DFT results

Task: estimate the ωB97X-D3(BJ) result for the transition state of the gas-phase reaction Hf(N(CH3)2)3Cp + cyclo[NHSiH2NHSiH2] → Hf(NHSiH2NHSiH2(cyclo[CHCHCHCHCH]))(N(CH3)2)3 (singlet path; second reactant: a molecular model of a silazane ring of two Si; surface modeled: silicon nitride) (remark: another of the model's groups binds in the highest saddle, which may lie too low).
Answer: Mayer bond order of the additional C–Si bond between the two reactants 0.18 and net charge of the first reactant fragment from Hirshfeld population analysis 0.02 e